Crystal  Space group  Case  Functional  Remark  Result
Hf2Zn  No. 139  Ta at the Hf position (Ta_Hf), sublattice concentration 1/18  AM05  -  near-Fermi-level density of states (DOS, window half-width ≈ 0.4 eV) 0.743 states/eV per atom
Sc2CuGe2  No. 12  Mn at the Sc position (Mn_Sc) (15-fold site), sublattice concentration 1/12  PBEsol  -  near-Fermi-level density of states (DOS, window half-width ≈ 0.4 eV) 0.538 states/eV per atom; DOS spin polarization near E_F -3.19 %; total spin magnetic moment of the cell 2.143 μ_B; largest atomic spin magnetic moment 3.353 μ_B
Y2IrGa3  No. 194  -  r2SCAN+SOC  -  near-Fermi-level density of states (DOS, window half-width ≈ 0.4 eV) 0.404 states/eV per atom
Ag2IrF6  No. 162  -  r2SCAN  -  near-Fermi-level density of states (DOS, window half-width ≈ 0.4 eV) 0.487 states/eV per atom; DOS spin polarization near E_F -73.00 %; largest atomic spin magnetic moment 0.531 μ_B
Nb2SSe3  P-6m2  neutral S-on-Se antisite (site 3 of 3), 36-atom cell  GFN1-xTB (tight binding)  -  near-Fermi-level density of states (DOS, window half-width ≈ 0.4 eV) 1.131 states/eV per atom
SrAg4Zn  No. 187  -  AM05  -  near-Fermi-level density of states (DOS, window half-width ≈ 0.4 eV) 0.404 states/eV per atom
Zr2AlFe7Au2  No. 6  long dopant–dopant distance  HSE06  -  near-Fermi-level density of states (DOS, window half-width ≈ 0.4 eV) 0.401 states/eV per atom; DOS spin polarization near E_F -22.48 %; total spin magnetic moment of the cell 35.98 μ_B; largest atomic spin magnetic moment 3.054 μ_B
CsTi5Se8  No. 12  Bi at the Se position (Bi_Se) (site 3 of 4), sublattice concentration 1/16  LDA  -  near-Fermi-level density of states (DOS, window half-width ≈ 0.4 eV) 0.700 states/eV per atom
triclinic copper tungstate  No. 2  Sc at the Cu position (Sc_Cu), sublattice concentration 1/4  PBEsol  not the ground state  near-Fermi-level density of states (DOS, window half-width ≈ 0.4 eV) 0.248 states/eV per atom; DOS spin polarization near E_F -72.75 %; total spin magnetic moment of the cell 2 μ_B; largest atomic spin magnetic moment 0.478 μ_B
CoNi7Si2Ge2  Pm  Al substituting for Ni (next to 1 Co, 1 Ge, 7 Ni and 4 Si), 1 in 14  LDA  -  near-Fermi-level density of states (DOS, window half-width ≈ 0.4 eV) 0.472 states/eV per atom
MnFe5Co6  No. 71  neutral Mn-on-Co antisite defect (Mn_Co) (next to 6 Fe and 2 Mn), 24-site supercell  HSEsol  -  near-Fermi-level density of states (DOS, window half-width ≈ 0.4 eV) 0.187 states/eV per atom; DOS spin polarization near E_F 30.55 %; total spin magnetic moment of the cell 61.97 μ_B; largest atomic spin magnetic moment 3.900 μ_B
alpha-pentatantalum trisilicide  -  Pb at the Si position (Pb_Si) (9-fold site), dopant: Pb, 16.7%  BEEF-vdW  -  near-Fermi-level density of states (DOS, window half-width ≈ 0.4 eV) 0.400 states/eV per atom
HfZr2CN2  No. 139  O at the C position (O_C), sublattice concentration 1/5  HSE06  -  near-Fermi-level density of states (DOS, window half-width ≈ 0.4 eV) 0.253 states/eV per atom
Au5Cu2  No. 15  -  r2SCAN+SOC  -  near-Fermi-level density of states (DOS, window half-width ≈ 0.4 eV) 0.307 states/eV per atom
Ti3In  No. 223  -  HISS  -  near-Fermi-level density of states (DOS, window half-width ≈ 0.4 eV) 0.930 states/eV per atom
Hf3GaN  No. 63  neutral Hf vacancy defect (Vac_Hf) (15-fold site), 30-site supercell  PBEsol  -  near-Fermi-level density of states (DOS, window half-width ≈ 0.4 eV) 0.509 states/eV per atom
SrCaIr2Si2  No. 99  neutral Ir-on-Si antisite defect (Ir_Si) (site 2 of 2), 24-site supercell  r2SCAN  -  near-Fermi-level density of states (DOS, window half-width ≈ 0.4 eV) 0.478 states/eV per atom
Sr2Au3Zn4Al  No. 21  Li at the Zn position (Li_Zn) (site 2 of 3), sublattice concentration 1/12  N12  -  near-Fermi-level density of states (DOS, window half-width ≈ 0.4 eV) 0.426 states/eV per atom
Sc5Si3  No. 193  Zr at the Sc position (Zr_Sc) (8-fold site), sublattice concentration 1/30  vdW-DF-cx  -  near-Fermi-level density of states (DOS, window half-width ≈ 0.4 eV) 0.712 states/eV per atom
UNi2Sn  Fm-3m  neutral Sn vacancy, 32-atom cell  vdW-DF2  doubtful: the run may have ended in a false, metastable or unconverged electronic or spin state  near-Fermi-level density of states (DOS, window half-width ≈ 0.4 eV) 1.657 states/eV per atom; DOS spin polarization near E_F 9.80 %; total spin magnetic moment of the cell 3.09 μ_B; largest atomic spin magnetic moment 1.602 μ_B
Cu2SnTe3  No. 44  Hg at the Cu position (Hg_Cu), sublattice concentration 1/10  HSE06  -  near-Fermi-level density of states (DOS, window half-width ≈ 0.4 eV) 0.221 states/eV per atom
CoGaGe  No. 129  -  BEEF-vdW  -  near-Fermi-level density of states (DOS, window half-width ≈ 0.4 eV) 0.439 states/eV per atom; DOS spin polarization near E_F 12.21 %; largest atomic spin magnetic moment 0.537 μ_B
Hf4Nb2Al3C3  No. 15  neutral C vacancy defect (Vac_C) (site 2 of 2), 24-site supercell  AM05  -  near-Fermi-level density of states (DOS, window half-width ≈ 0.4 eV) 0.509 states/eV per atom
L12 Ni3Fe  Pm-3m  Ir substituting for Ni, 1 in 24  N12  -  near-Fermi-level density of states (DOS, window half-width ≈ 0.4 eV) 1.024 states/eV per atom; DOS spin polarization near E_F -56.92 %; largest atomic spin magnetic moment 2.747 μ_B